Cd8Mg8Te3Se12S [C2] | HSEsol | calculated VBM–CBM gap 2.31 eV
Zr4BN3 [Cmcm] | DFT-r2SCAN | calculated VBM–CBM gap 0.00 eV
In2Mg3S6 [R3] | r2SCAN+rVV10 | calculated VBM–CBM gap 2.06 eV
D022 Ni3V | DFT-r2SCAN | calculated VBM–CBM gap 0.00 eV